α-cristobalite SiO2(101) with 4.9 single silanols per nm², etch step (*O)ZrF3 + H2O(g) → *OH + ZrF3(OH)(g) (H2O breaking the last Zr-O back bond; once the site has reacted with 2 HF; Zr in place of the reacting Si atom; the site also has a dative bond to *OH), 1.63 nm² cell
functional: r2SCAN+rVV10
remark: not checked against measurements
adsorption energy before reaction (negative if bound): -0.97 eV
reaction energy (from the separated reactants to the separated products): 1.43 eV
reaction energy (from the separated reactants to the separated products, at the best site found): 1.31 eV
reaction energy (from the separated reactants to the adsorbed products, before desorption): -0.35 eV
desorption energy of the gaseous product: 1.77 eV